Computed values

crystal, case, theory, remark, "most negative segregation energy among the sites, from the most stable site in bulk Mo (negative = attractive) [eV]"
O impurity in the Σ19 (116)[1-10] symmetric tilt boundary of bcc molybdenum, 1.63 solute atoms per nm², r2SCAN, this method missed its lab check, -2.74